Calculated properties

compound & space group & case & functional & remark & result \\
\hline
orthorhombic Ga$_{3}$PAs$_{2}$ & Imm2 & (100) facet, 4.0 Å film & GGA-PBEsol & - & mean nearest-neighbour distance 2.337 angstrom; geometric slab thickness excluding atomic radii 2.587 angstrom; min. internuclear distance 2.289 angstrom \\
rock-salt SrSe & Fm-3m & (110) surface, 15.4 Å film & GGA-PBEsol & - & mean nearest-neighbour distance 3.044 angstrom; geometric slab thickness excluding atomic radii 13.17 angstrom; min. internuclear distance 2.979 angstrom \\
AlB2-type niobium diboride & - & (10$\bar{1}$1) facet, 12.5 Å film & r2SCAN meta-GGA & - & mean nearest-neighbour distance 1.972 angstrom; geometric slab thickness excluding atomic radii 11.04 angstrom; min. internuclear distance 1.702 angstrom \\
In & - & (110) film, about 15 Å thick, with Al for the outermost In & GGA-PBE & - & mean nearest-neighbour distance 3.148 angstrom; geometric thickness (center to center of the outermost atoms) 11.29 angstrom; nearest-neighbor distance between a substituted site and the rest of the film 3.059 angstrom \\
4H-tin disulfide & P6$_{3}$mc & sheet, 4 layers & PBE+D3(BJ) & - & mean nearest-neighbour distance 2.582 angstrom; geometric thickness (center to center of the outermost atoms) 20.50 angstrom; mean interlayer distance 5.844 angstrom \\
vacancy-ordered double perovskite cesium tin(IV) chloride & - & (110) facet, 14.6 Å film & r2SCAN meta-GGA & - & mean nearest-neighbour distance 2.711 angstrom; geometric slab thickness excluding atomic radii 14.47 angstrom; min. internuclear distance 2.425 angstrom \\
MgNi2P & Pnma & (100) surface, 6.4 Å film & GGA-PBEsol & - & mean nearest-neighbour distance 2.295 angstrom; geometric slab thickness excluding atomic radii 5.759 angstrom; min. internuclear distance 2.192 angstrom \\
Ta4WC5 & I4/m & (100) surface, 7.1 Å film & GGA-PBE & - & mean nearest-neighbour distance 2.093 angstrom; geometric slab thickness excluding atomic radii 6.413 angstrom; min. internuclear distance 2.021 angstrom \\
TaNbO5 & Pmn21 & (100) surface, 3.8 Å film & GGA-PBEsol & - & mean nearest-neighbour distance 1.845 angstrom; geometric slab thickness excluding atomic radii 2.227 angstrom; min. internuclear distance 1.806 angstrom \\
tetragonal WTiO$_{4}$ & I$\bar{4}$m2 & (100) facet, 5.9 Å film & GGA-PBE & - & mean nearest-neighbour distance 1.865 angstrom; geometric slab thickness excluding atomic radii 5.955 angstrom; min. internuclear distance 1.704 angstrom \\
monoclinic Sc$_{3}$Al$_{2}$N$_{5}$ & C2/m & (100) facet, 8.8 Å film & GGA-PBEsol & - & mean nearest-neighbour distance 1.993 angstrom; geometric slab thickness excluding atomic radii 7.596 angstrom; min. internuclear distance 1.864 angstrom \\
rhombohedral LaYSb$_{2}$ & R$\bar{3}$m & (11$\bar{2}$0) facet, 6.8 Å film & GGA-PBE & - & mean nearest-neighbour distance 3.096 angstrom; geometric slab thickness excluding atomic radii 4.711 angstrom; min. internuclear distance 3.023 angstrom \\
tetragonal Cu$_{2}$TlS$_{2}$ & I4/mmm & (101) facet, 7.1 Å film & GGA-PBEsol & - & mean nearest-neighbour distance 2.406 angstrom; geometric slab thickness excluding atomic radii 6.233 angstrom; min. internuclear distance 2.178 angstrom \\
Ni2GaSb & Pmn21 & (100) surface, 5.5 Å film & GGA-PBEsol & - & mean nearest-neighbour distance 2.399 angstrom; geometric slab thickness excluding atomic radii 4.037 angstrom; min. internuclear distance 2.358 angstrom \\
NiSi & - & (001) film, about 9 Å thick, with Pd for the outermost Ni & GGA-PBEsol & - & mean nearest-neighbour distance 2.338 angstrom; geometric thickness (center to center of the outermost atoms) 7.770 angstrom; nearest-neighbor distance between a substituted site and the rest of the film 2.333 angstrom \\
Si2N2O & Cmc21 & (110) surface, 14.1 Å film & GGA-PBEsol & - & mean nearest-neighbour distance 1.661 angstrom; geometric slab thickness excluding atomic radii 12.53 angstrom; min. internuclear distance 1.608 angstrom \\
orthorhombic Ga$_{2}$AlAs$_{3}$ & Imm2 & (010) facet, 12.1 Å film & r2SCAN meta-GGA & - & mean nearest-neighbour distance 2.435 angstrom; geometric slab thickness excluding atomic radii 10.47 angstrom; min. internuclear distance 2.420 angstrom \\
tetragonal germanium disulfide (GeS$_{2}$) & P4$_{2}$/nmc & sheet, 1 layer & PBE+D3(BJ) & - & mean nearest-neighbour distance 2.249 angstrom; geometric thickness (center to center of the outermost atoms) 2.855 angstrom; length of lattice vector a 3.476 angstrom \\
antifluorite Rb2S & Fm-3m & (111) surface, 4.5 Å film & r2SCAN meta-GGA & - & mean nearest-neighbour distance 3.372 angstrom; geometric slab thickness excluding atomic radii 2.280 angstrom; min. internuclear distance 3.372 angstrom \\
hexagonal CoCu & P$\bar{6}$m2 & (11$\bar{2}$0) facet, 4.9 Å film & GGA-PBEsol & - & mean nearest-neighbour distance 2.349 angstrom; geometric slab thickness excluding atomic radii 3.627 angstrom; min. internuclear distance 2.301 angstrom \\
cubic PbGe & F$\bar{4}$3m & (110) facet, 6.8 Å film & GGA-PBE & - & mean nearest-neighbour distance 2.794 angstrom; geometric slab thickness excluding atomic radii 5.295 angstrom; min. internuclear distance 2.784 angstrom \\
orthorhombic TiTaMo$_{2}$ & Imm2 & (010) facet, 4.4 Å film & GGA-PBEsol & - & mean nearest-neighbour distance 2.567 angstrom; geometric slab thickness excluding atomic radii 2.214 angstrom; min. internuclear distance 2.559 angstrom \\
CuPt-ordered In2PAs & R3m & (11-20) surface, 6.3 Å film & GGA-PBEsol & - & mean nearest-neighbour distance 2.555 angstrom; geometric slab thickness excluding atomic radii 4.833 angstrom; min. internuclear distance 2.512 angstrom \\
monoclinic Mg$_{2}$ZnSi$_{3}$N$_{6}$ & Cm & (010) facet, 13.8 Å film & GGA-PBE & - & mean nearest-neighbour distance 1.779 angstrom; geometric slab thickness excluding atomic radii 13.14 angstrom; min. internuclear distance 1.639 angstrom \\
VAsBr & P3m1 & sheet, 3 layers & PBE+D3(BJ) & - & mean nearest-neighbour distance 2.510 angstrom; geometric thickness (center to center of the outermost atoms) 15.52 angstrom; mean interlayer distance 6.115 angstrom \\
Li2VO3 & Cc & (010) surface, 8.5 Å film & GGA-PBE & - & mean nearest-neighbour distance 1.830 angstrom; geometric slab thickness excluding atomic radii 9.225 angstrom; min. internuclear distance 1.630 angstrom \\
FeCoB$_{2}$ & - & (010) film, about 8 Å thick (on the ordered crystal's own axes), with Ni for the outermost Fe & GGA-PBEsol & - & mean nearest-neighbour distance 1.906 angstrom; geometric thickness (center to center of the outermost atoms) 6.604 angstrom; nearest-neighbor distance between a substituted site and the rest of the film 1.999 angstrom \\
trigonal BiSbTe & P3m1 & (11$\bar{2}$0) facet, 4.4 Å film & GGA-PBEsol & - & mean nearest-neighbour distance 2.897 angstrom; geometric slab thickness excluding atomic radii 2.258 angstrom; min. internuclear distance 2.851 angstrom \\
RuIr & P-3m1 & (10-10) surface, 9.4 Å film & GGA-PBEsol & - & mean nearest-neighbour distance 2.605 angstrom; geometric slab thickness excluding atomic radii 7.582 angstrom; min. internuclear distance 2.573 angstrom \\
monoclinic In$_{3}$GaN$_{4}$ & Cm & (010) facet, 3.4 Å film & GGA-PBEsol & - & mean nearest-neighbour distance 1.945 angstrom; geometric slab thickness excluding atomic radii 2.773 angstrom; min. internuclear distance 1.830 angstrom \\
tetragonal ZrVSi & P4/nmm & (100) facet, 11.1 Å film & GGA-PBE & - & mean nearest-neighbour distance 2.588 angstrom; geometric slab thickness excluding atomic radii 9.261 angstrom; min. internuclear distance 2.499 angstrom \\
hexagonal tungsten mononitride (WN) & P6$_{3}$mc & (10$\bar{1}$0) facet, 7.5 Å film & r2SCAN meta-GGA & doubtful: the cells may differ in a second way, such as a distortion that only some of them made, so their differences needn't come from the stated change & mean nearest-neighbour distance 1.977 angstrom; geometric slab thickness excluding atomic radii 5.933 angstrom; min. internuclear distance 1.925 angstrom \\